Computed values

r2SCAN+rVV10 predicts that Y5PtSb2 [Pnma, orthorhombic] has an elastic constant (C44) of 55.5 GPa, an elastic constant (C55) of 31.2 GPa and an elastic constant (C66) of 46.4 GPa.
r2SCAN+rVV10 predicts that Rb2LiUSe4 [P2/m, monoclinic] has a volume of 29.2 Å³ per atom.
DFT (r2SCAN) gives Tl2Ag2NpS4 [C2/m, monoclinic] an electron mass (at 16° from the normal to the bc plane) of 2.8 m_e, an electron mass (along b) of 3.1 m_e and an electron mass (at 16° from c) of 10 m_e.
DFT (r2SCAN) predicts that Ba4PtIn [P21/m, monoclinic] has an electrons per atom (filled shells, In 5p) of 3.3 and a band centre from the Fermi level (filled shells, In 5p) of -0.78 eV.